compound, symmetry, case, method, strain normal to the (0001) plane [%]
Bi₂LaLi₃, "P3̄m1, #164", -2% biaxial strain in the (0001) plane, PBEsol, 1.103
epsilon-Fe2N-type W₂C, -, -1.5% biaxial strain in the (0001) plane, r²SCAN, 1.605